| Compound | Case | Theory | Remark | Mean energy of the lowest minority-spin V d level in the conduction band (above the valence band edge) [eV] | Bottom of the lowest minority-spin V d level in the conduction band (above the valence band edge) [eV] | Top of the lowest minority-spin V d level in the conduction band (above the valence band edge) [eV] | Filling of the lowest minority-spin V d level in the conduction band [%] | Share on V of the lowest minority-spin V d level in the conduction band [%] |
|---|---|---|---|---|---|---|---|---|
| V-doped Si (Fd-3m, 3.12 at.% substitutional V, 1.5×10²¹ cm⁻³) | non-SOC calculation, ordered array of neutral impurities, host at its undoped r2SCAN lattice constants | HSE06 on r²SCAN geometries | not checked against measurements; its carriers are neither clearly free nor bound; the valence band edge is ill-defined | 2.46 | 2.42 | 2.49 | 0.0 | 37 |